Simulation summary

We ran GGA-PBEsol on intermetallic Hf5ZrFeSn2 in Amm2 and found that its density of states within about 0.4 eV of the Fermi level is 0.899 states/eV per atom and its energy of mixing from Zr6FeSn2 and Hf6FeSn2 in the P-62m structure is 10.64 meV/atom. We ran SCAN+rVV10 on Y_Hf in hafnium chromium silicide Hf2Cr3Si in P6_3/mmc (doped with 8.33% yttrium) and found that its density of states within about 0.4 eV of the Fermi level is 0.897 states/eV per atom.